Calculated properties

Compound, System, Functional, Remark, Result
"HfO₂(1̄11) (monoclinic, hydroxylated, terminal OH 2.3/nm², bridging OH 2.3/nm²)", "reaction O-[C3H9Si]* + MoO2Cl2 → O-MoO2Cl* + [C3H9Si]Cl at a full inhibitor layer of (dimethylamino)trimethylsilane (bound by SiMe3(NMe2) + H* → SiC3H9* + C2H7N; 3.1 per nm²), 1.31 nm² surface unit cell, gas-phase pressure of 10 Pa", transition-state theory on rev-vdW-DF2//r²SCAN+rVV10, not checked against measurements; an unconfirmed saddle; with estimated vibrations, "base-10 logarithm of the per-site net rate in s⁻¹ at 250 °C, assuming no competing reactions -9.2; base-10 logarithm of the per-site net rate in s⁻¹ at 400 °C, assuming no competing reactions -7.5; base-10 logarithm of the per-site net rate in s⁻¹ at 550 °C, assuming no competing reactions -6.5"
clean (100) surface of TiN, "reaction Mo(CO)6 → Mo(CO)5* + CO* at a full inhibitor layer of 1-hexyne (bound by BuCCH → C6H9* + ½ H2; 5.6 per nm²), 1.78 nm² surface unit cell, gas-phase pressure of 10 Pa", transition-state theory on r²SCAN+rVV10, "not checked against measurements; from a constrained structure, not a true saddle; the inhibitors move aside, over an unknown barrier; with estimated vibrations", lg of the reactive collision probability at the surface at 250 °C -41.0
"H-capped silicon (100)-(2×1) surface, one H on each atom of the dimers", "reaction Si-H* + Hf(OiPr)4 → Si-Hf(OiPr)3* + iPrOH (Hf(OiPr)4 = tetraisopropoxohafnium), 2.36 nm² surface unit cell, gas-phase pressure of 10 Pa", transition-state theory on HSE06-D3(BJ)//r²SCAN+rVV10, r2SCAN+rVV10 missed its lab check on sticking probabilities; with estimated vibrations, "log k (base 10, k in s⁻¹) for the surface reaction from the adsorbed state at 250 °C 2.7"
bare Ru(0001), "reaction Ru(tmm)(CO)3 → Ru(tmm)(CO)2* + CO* (Ru(tmm)(CO)3 = tricarbonyl(trimethylenemethane)ruthenium) at a full inhibitor layer of phenylphosphonic acid (bound by PhPO3H2 → PC6H6O3* + ½ H2; 1.9 per nm²), less one molecule per cell,, 1.57 nm² cell", r²SCAN+rVV10, not checked against measurements, reaction energy from the separated reactants to the adsorbed products -4.05 eV